Relaxed structures from a DFT study of a neutral N atom on Si's site in H-covered Si(001)-2×1, strained by +1.5% in its plane

They can include metastable forms and reference structures, such as a clean host or a free molecule. Learned potentials proposed many of the starting structures, and made any amorphous part.

A slab (H48NSi223, net moment 1 μB), relaxed in r2SCAN+rVV10 with the first 64 atoms held:
272
Lattice="15.6054 0 0 0 15.6054 0 0 0 32.5" pbc="T T F"
H 1.144 1.951 6
H 2.758 1.951 6
H 5.045 1.951 6
H 6.659 1.951 6
H 8.946 1.951 6
H 10.56 1.951 6
H 12.848 1.951 6
H 14.462 1.951 6
H 1.144 5.852 6
H 2.758 5.852 6
H 5.045 5.852 6
H 6.659 5.852 6
H 8.946 5.852 6
H 10.56 5.852 6
H 12.848 5.852 6
H 14.462 5.852 6
H 1.144 9.753 6
H 2.758 9.753 6
H 5.045 9.753 6
H 6.659 9.753 6
H 8.946 9.753 6
H 10.56 9.753 6
H 12.848 9.753 6
H 14.462 9.753 6
H 1.144 13.655 6
H 2.758 13.655 6
H 5.045 13.655 6
H 6.659 13.655 6
H 8.946 13.655 6
H 10.56 13.655 6
H 12.848 13.655 6
H 14.462 13.655 6
Si 0 1.951 6.955
Si 3.901 1.951 6.955
Si 7.803 1.951 6.955
Si 11.704 1.951 6.955
Si 0 5.852 6.955
Si 3.901 5.852 6.955
Si 7.803 5.852 6.955
Si 11.704 5.852 6.955
Si 0 9.753 6.955
Si 3.901 9.753 6.955
Si 7.803 9.753 6.955
Si 11.704 9.753 6.955
Si 0 13.655 6.955
Si 3.901 13.655 6.955
Si 7.803 13.655 6.955
Si 11.704 13.655 6.955
Si 0 0 8.3
Si 3.901 0 8.3
Si 7.803 0 8.3
Si 11.704 0 8.3
Si 0 3.901 8.3
Si 3.901 3.901 8.3
Si 7.803 3.901 8.3
Si 11.704 3.901 8.3
Si 0 7.803 8.3
Si 3.901 7.803 8.3
Si 7.803 7.803 8.3
Si 11.704 7.803 8.3
Si 0 11.704 8.3
Si 3.901 11.704 8.3
Si 7.803 11.704 8.3
Si 11.704 11.704 8.3
Si 1.951 0 9.637
Si 5.852 0 9.646
Si 9.753 0 9.639
Si 13.655 0 9.645
Si 1.951 3.901 9.638
Si 5.852 3.901 9.646
Si 9.753 3.901 9.639
Si 13.655 3.901 9.646
Si 1.951 7.803 9.639
Si 5.852 7.803 9.646
Si 9.753 7.803 9.64
Si 13.655 7.803 9.646
Si 1.951 11.704 9.638
Si 5.852 11.704 9.646
Si 9.753 11.705 9.639
Si 13.655 11.705 9.646
Si 1.951 1.95 10.977
Si 5.851 1.95 10.992
Si 9.754 1.95 10.98
Si 13.656 1.949 10.992
Si 1.951 5.851 10.979
Si 5.852 5.852 10.992
Si 9.754 5.852 10.98
Si 13.656 5.851 10.992
Si 1.951 9.754 10.979
Si 5.852 9.754 10.992
Si 9.754 9.754 10.98
Si 13.656 9.754 10.992
Si 1.951 13.656 10.977
Si 5.851 13.656 10.992
Si 9.754 13.656 10.98
Si 13.656 13.656 10.992
Si 0.01 1.947 12.328
Si 3.891 1.949 12.329
Si 7.81 1.949 12.329
Si 11.698 1.949 12.329
Si 0.009 5.85 12.329
Si 3.893 5.851 12.329
Si 7.81 5.851 12.329
Si 11.698 5.851 12.329
Si 0.009 9.755 12.329
Si 3.893 9.755 12.329
Si 7.81 9.754 12.329
Si 11.698 9.755 12.329
Si 0.01 13.658 12.328
Si 3.891 13.656 12.329
Si 7.81 13.656 12.329
Si 11.698 13.657 12.329
Si 0.017 0 13.677
Si 3.885 0 13.675
Si 7.812 0 13.676
Si 11.695 0 13.676
Si 0.014 3.896 13.671
Si 3.888 3.899 13.672
Si 7.813 3.899 13.672
Si 11.695 3.899 13.672
Si 0.013 7.802 13.671
Si 3.888 7.803 13.671
Si 7.814 7.803 13.671
Si 11.695 7.803 13.671
Si 0.014 11.709 13.671
Si 3.888 11.707 13.672
Si 7.813 11.706 13.672
Si 11.695 11.707 13.672
Si 5.846 0 14.992
Si 9.753 0 15.043
Si 13.66 0 14.994
Si 1.95 3.897 15.042
Si 5.85 3.898 14.99
Si 9.754 3.897 15.037
Si 13.659 3.894 14.989
Si 1.95 7.803 15.042
Si 5.85 7.803 14.988
Si 9.755 7.803 15.036
Si 13.658 7.803 14.99
Si 1.95 11.708 15.042
Si 5.85 11.708 14.99
Si 9.754 11.708 15.037
Si 13.659 11.711 14.989
Si 1.952 0 15.056
Si 5.846 1.948 16.327
Si 13.658 1.947 16.33
Si 5.848 5.85 16.318
Si 13.664 5.846 16.316
Si 5.847 9.756 16.318
Si 13.664 9.759 16.316
Si 5.846 13.657 16.327
Si 13.658 13.658 16.33
Si 1.953 1.955 16.41
Si 9.753 1.95 16.397
Si 1.95 5.848 16.392
Si 9.756 5.849 16.385
Si 1.95 9.758 16.392
Si 9.756 9.756 16.385
Si 1.953 13.651 16.41
Si 9.753 13.655 16.397
Si 7.76 1.944 17.7
Si 11.743 1.943 17.706
Si 3.943 1.957 17.722
Si 15.566 1.954 17.718
Si 3.936 5.848 17.699
Si 7.765 5.847 17.686
Si 11.749 5.841 17.684
Si 15.571 5.849 17.704
Si 3.936 9.758 17.699
Si 7.765 9.758 17.686
Si 11.749 9.764 17.684
Si 15.57 9.756 17.704
Si 3.943 13.649 17.722
Si 7.76 13.661 17.7
Si 11.743 13.662 17.706
Si 15.566 13.651 17.718
Si 7.74 3.899 19.033
Si 11.763 3.897 19.04
Si 3.942 7.803 19.029
Si 7.749 7.803 19.015
Si 11.782 7.803 19.001
Si 15.562 7.803 19.044
Si 7.739 11.706 19.033
Si 11.762 11.708 19.04
Si 3.954 0 19.061
Si 7.749 0 19.054
Si 11.747 0 19.064
Si 15.55 0 19.06
Si 3.962 3.915 19.069
Si 15.55 3.908 19.063
Si 3.961 11.692 19.068
Si 15.55 11.697 19.064
Si 9.744 3.869 20.244
Si 9.778 7.803 20.2
Si 9.743 11.735 20.246
Si 1.949 0 20.291
Si 9.742 -0.001 20.303
Si 1.953 3.906 20.292
Si 1.954 7.803 20.282
Si 1.952 11.7 20.292
Si 5.856 0 20.508
Si 13.648 0 20.51
Si 5.876 3.927 20.523
Si 13.644 3.909 20.513
Si 5.843 7.803 20.457
Si 13.656 7.803 20.479
Si 5.875 11.679 20.522
Si 13.643 11.695 20.514
Si 9.776 5.843 21.47
Si 9.772 9.761 21.473
Si 1.949 1.953 21.592
Si 9.74 1.957 21.596
Si 1.96 5.858 21.592
Si 1.959 9.748 21.592
Si 9.739 13.648 21.597
Si 1.949 13.653 21.592
Si 5.86 1.962 21.888
Si 13.644 1.955 21.894
Si 5.894 5.911 21.897
Si 13.641 5.879 21.889
Si 5.892 9.696 21.896
Si 13.639 9.725 21.891
Si 5.859 13.644 21.888
Si 13.644 13.65 21.895
Si 11.517 5.862 23.042
Si 8.04 6.021 23.011
Si 8.035 9.585 23.014
Si 11.514 9.741 23.043
Si 0.121 1.954 23.09
Si 3.781 1.953 23.084
Si 7.922 1.996 23.102
Si 11.564 1.958 23.095
Si 0.124 5.86 23.087
Si 3.797 5.865 23.089
Si 0.123 9.746 23.087
Si 3.796 9.741 23.089
Si 7.921 13.611 23.102
Si 11.563 13.646 23.095
Si 0.121 13.652 23.09
Si 3.78 13.652 23.084
N 8.644 7.795 23.747
Si 10.565 7.799 24.036
Si 8.535 4.024 24.238
Si 8.533 11.583 24.238
Si 0.746 0 24.284
Si 3.159 0 24.281
Si 8.53 0.001 24.272
Si 10.937 -0.001 24.281
Si 0.75 3.908 24.28
Si 3.165 3.908 24.278
Si 10.93 3.926 24.261
Si 0.747 7.803 24.292
Si 3.157 7.803 24.294
Si 0.75 11.698 24.28
Si 3.165 11.697 24.278
Si 10.928 11.677 24.262
H 8.273 7.797 24.702
H 10.623 7.8 25.526
H 7.997 4.046 25.632
H 7.994 11.562 25.632
H 0.234 0 25.687
H 3.675 0 25.683
H 8.02 0.001 25.676
H 11.459 -0.001 25.681
H 0.241 3.912 25.685
H 3.676 3.907 25.682
H 11.462 3.976 25.656
H 0.227 7.803 25.692
H 3.674 7.803 25.696
H 11.459 11.628 25.657
H 0.241 11.693 25.685
H 3.676 11.699 25.682
